First-principles data

- Al4PtCo2Ru (Cmmm), under -1.5% of biaxial strain in the (001) plane ({100} on the underlying tetragonal axes): DFT (LDA) D(E) averaged from about 0.4 eV below to about 0.4 eV above EF 0.340 states/eV per atom
- HfSnO4 (I41md), (110) surface, 4.8 Å film: DFT-PBEsol specific surface energy 1.34 J/m2
- Sn3ZrO8 (R-3): DFT-PBEsol Hill-averaged shear modulus GH 102.7 GPa, Young's modulus (Voigt–Reuss–Hill average) 266.5 GPa, Poisson's ratio (Hill) 0.297, polycrystalline P-wave velocity 7.108 km/s, polycrystalline transverse sound velocity 3.818 km/s, Debye temperature (elastic) 565.6 K
- PtAsBr (P3m1), sheet, 4 layers: PBE+D3(BJ) (remark: doubtful) D(E) averaged from about 0.2 eV below to about 0.2 eV above EF 0.177 states/eV per atom
- (0 0 1)-oriented TiGe2O6 surface (C2), 17.6 Å film: LDA+U (remark: doubtful: it includes the strain energy of another functional's geometry) specific surface energy 0.43 J/m2
- PdPt, (101) thin film, about 14 Å thick ({111} on the underlying cubic axes), with Au for the outermost Pt: DFT-PBE D(E) averaged from about 0.2 eV below to about 0.2 eV above EF 1.650 states/eV per atom
- InGaAl3N5 (R3m), Pb substituting for In, 1 in 4: DFT-PBE unit cell dimension a 3.218 Å, c 40.17 Å, average of the 4 shortest interatomic distances from the doping site 2.243 Å, change in average atomic volume 1.086 %
- SnSiGeO6 (P1): PBE+D2 (remark: doubtful: it includes the strain energy of another functional's geometry) alloy formation enthalpy from the C2 parent compounds SnSi2O6 and SnGe2O6 4.549 meV/atom
- HfZr2N3 (P-3m1), (10-10) surface, 11.2 Å film: DFT-PBE work function 3.81 eV
- (0 1 0)-oriented Cu3Pt surface (C2/m), 6.8 Å film: DFT-PBEsol mean nearest-neighbour distance 2.488 Å, distance between the top and bottom atomic planes of the slab 5.248 Å, separation of the closest pair of atoms 2.460 Å
- MoWC (I-4m2), neutral point defect H_i, 30-atom cell: DFT-r2SCAN largest host-atom relaxation distance 0.050 Å
- ordered In0.4Ga0.6P (Imm2): PET-OMAD-S (machine-learned potential) V/N 22.1 Å^3/atom